Computed values

Q: What does HSE06 ΔSCF on r²SCAN+rVV10 geometries give for a surface Hf atom (bonded to 6 O, and to N of the adsorbate; 3.2 Å below the adsorbate-free surface's top heavy atom) beside intact adsorbed tBuNH2 on amorphous HfO2 with 6.7 OH per nm² (coverage 0.84 per nm²) (remark: its lab check passed, but had no case like this; one small patch, and a learned potential made the glass; its calibration, in a metal, may not carry over; less sure for a transition metal in a compound)?
A: The core-level Hf 4f7/2 binding energy (from the vacuum level of the adsorbate-free surface, calibrated to one measured line) is 20.72 eV.